Simulation summary

We ran r²SCAN on ZrReBe in Pnma and found that its formation enthalpy is -0.33 eV/atom.